Calculated properties

According to rev-vdW-DF2 on r2SCAN+rVV10 geometries, one HF molecule in SiO$_{2}$ glass (at one cell's lowest site, centred 2.63 Å from the nearest atom of the undisturbed glass, closest contact H to O 1.73 Å) (remark: not checked against measurements; a learned potential made the glass) has an E$_{sol}$ (vs. free gas, < 0 if bound) of -0.39 eV.

According to DFT-r2SCAN, Cu on Ti's site in Ti3SiC2 in P63/mmc (the lowest of the inequivalent sites) (remark: not checked against measurements) has a Cu impurity formation energy, referenced to bulk Cu and bulk Ti of 3.83 eV.

According to optB86b-vdW on r2SCAN geometries, Cu replacing N (Cu$_\text{N}$) in Nb$_{2}$N in P-31m, No. 162 (the lowest of the inequivalent sites) (remark: not checked against measurements) has a defect formation energy of dissolved Cu, chemical potentials set by bulk Cu and N$_{2}$ of 6.25 eV.

At the PBE0-D3(BJ) on r2SCAN+rVV10 geometries level, one NO molecule in amorphous Si$_{42}$C$_{10}$O$_{64}$ cell representing H-free SiOC with 9 at.% C (at one cell's lowest site, centred 2.91 Å from the nearest atom of the undisturbed glass, closest contact N to O 2.97 Å) (remark: not checked against measurements; the glass is a bond-switching model; the search can miss sites where the gas takes an electron or reacts) shows an E$_{sol}$ (vs. free gas, < 0 if bound) of -0.30 eV.